- bare a-InGaZnO4 modified by 2:1 F-for-O replacement (7.7/nm²), recoil ejection of InF from the surface, kick along the outward normal to the group InF as a whole with ligands that it shared with its neighbours, which has 2 In-O, 3 In-F and 1 F-Zn bonds to the surface and whose In lies 1.78 Å below the highest atom, 1.16 nm² cell at 0 K, one trajectory after a recoil of 9.486 eV, the departing fragment being the kicked atoms with any ligands that hung on them, less any that have broken away: r2SCAN molecular dynamics (remark: may be off, as the trajectory didn't conserve energy well; a learned potential made the glass) rise of the departing fragment (at 15.22 fs) 0.55 Å, rise of the departing fragment (at 31.8 fs) 1.08 Å, rise of the departing fragment (at 48.55 fs) 1.55 Å, rise of the departing fragment (at 66.69 fs) 2.01 Å, rise of the departing fragment (at 90.94 fs) 2.52 Å, rise of the departing fragment (at 121.6 fs) 3.01 Å